DFT results

formula & symmetry & method & Hill shear modulus [GPa] & E$_{VRH}$ [GPa] & elastic stiffness coefficient c$_{11}$ [GPa] & elastic stiffness coefficient c$_{12}$ [GPa] & elastic stiffness coefficient c$_{13}$ [GPa] & elastic stiffness coefficient c$_{33}$ [GPa] \\
\hline
CuAlBr$_4$ (copper(I) tetrabromoaluminate) & I-4, no. 82 & PET-OMAD-S+D3(BJ) (machine-learned potential) & 10.57 & 26.63 & 25.67 & 10.90 & 16.46 & 31.27 \\